Computed values

When the band of the bend of CH bonded to two C and Pt (mixed with the C-C stretch of CH bonded to two C and Pt; the 4th highest in wavenumber of 6 such; one mode per cell) at the reacting site after the step Pt(MeCp)Me3 → C9H15Pt* + H* (Pt(MeCp)Me3 dissociates at a C-H bond of the ring's methyl) on Ir(111), with a quarter layer of O in fcc hollows (2×2) (1.0 nm² cell) is calculated with DFT-PBEsol (remark: not checked against measurements; the product may have lower forms), the infrared intensity (per cell, field normal to the surface) is 0.1 km/mol.

We ran DFT-PBEsol on the band of the O-H stretch of OH bonded to Zr (the highest in wavenumber of 3 such; one mode per cell) at the reacting site before the step Zr-O-H* + Hf(NMe2)4 → Zr-O-Hf(NMe2)3* + HNMe2 (earlier: ZrCl4 binds at O-H and loses Cl as HCl, then H2O replaces the grafted group's Cl with OH, releasing HCl (three times)) on low-cristobalite SiO2(101) (single-silanol coverage: 4.9 nm⁻²) (1.6 nm² cell) (remark: not checked against measurements; rough, from few k-points) and found that its infrared intensity (per cell, summed over both in-plane directions) is 76 km/mol.

We ran r2SCAN+rVV10 on the band of the Si-H stretch of SiH bonded to three Si (2 modes per cell) at the reacting site after the step B2H6(g) → BH3* + BH3(g) (at two neighbouring top atoms (bare Si and bare Si)) on Si(111) with adsorbed H covering the rest of the surface (1.2 nm² cell) (remark: not checked against measurements; the product may have lower forms) and found that its infrared intensity (per cell, field normal to the surface) is 9.3 km/mol.

We ran rev-vdW-DF2 on the band of the wag of NH2 bonded to Hf and Si (the lower in wavenumber of 2 such; one mode per cell) at the reacting site after the step N-HfCl2(NH2)* + NH3 → N-HfCl(NH2)2* + HCl (earlier: HfCl4 binds at N-H and loses Cl as HCl, then NH3 replaces the grafted group's Cl with NH2, releasing HCl) on β-Si3N4(0001) covered with NH2 (6.0 nm⁻²) and NH (6.0 nm⁻²) (1.5 nm² cell) (remark: not checked against measurements; the product may have lower forms) and found that its infrared intensity (per cell, field normal to the surface) is 86 km/mol.

When the band of the bend of OH bonded to three Zn (mixed with the bend of OH bonded to Mo and Zn; Mo-O stretch of OH bonded to Mo and Zn; the lower in wavenumber of 2 such; one mode per cell) at the reacting site after the step O-H* + MoO2Cl2 → O-MoO2Cl* + HCl on hydroxylated w-ZnO(0001) with a bridging OH density of 5.6 nm⁻² (1.1 nm² cell) is calculated with DFT-PBEsol (remark: not checked against measurements; the slab has an unscreened polarization field; the product may have lower forms), the infrared intensity (per cell, field normal to the surface) is 1.5 km/mol.

When the band of the antisymmetric W-F stretch of F bonded to Mo and W (the higher in wavenumber of 2 such; one mode per cell) at the reacting site before the step WF4* → WF3* + F* (earlier: WF6 dissociates at its bond to F, then the fragment gives F to the face) on pristine Mo(110) (1.1 nm² cell) is calculated with r2SCAN+rVV10 (remark: not checked against measurements), the infrared intensity (per cell, field normal to the surface) is 1.4 km/mol.

We ran r2SCAN+rVV10 on the band of the skeletal bend at CH bonded to two C and two Ru (mixed with the skeletal bend at CH bonded to two C and Ru; Ru-C stretch of CH bonded to two C and Ru; one mode per cell) at the reacting site before the step C5H5* → C5H4* + H* (earlier: Cp is adsorbed alone) on pristine Ru(0001) (1.0 nm² cell) (remark: not checked against measurements) and found that its infrared intensity (per cell, field normal to the surface) is 0.0 km/mol.

When the band of the Ga-H stretch of GaH bonded to three N (2 modes per cell) at the reacting site before the step H* + H* → H2(g) (at two neighbouring top atoms (Ga-H and Ga-H); with H on three top atoms in four) on H-covered Al0.25Ga0.75N(0001) (1.0 nm² cell) is calculated with DFT-PBEsol (remark: not checked against measurements; rough, from few k-points), the infrared intensity (per cell, summed over both in-plane directions) is 1.2 km/mol.